Simulation summary

Ca and Si co-doped wurtzite GaN (16.7% and 16.7% of cation sites, respectively) ((0001) film at 0% biaxial strain, one quasi-random Ga32Ca8Si8N48 cell, single domain) was studied in r2SCAN (remark: the same calculation in r2SCAN+rVV10 missed its lab check), where its piezoelectric modulus d33,f of a laterally clamped film along the surface normal equals 2.07 pm/V.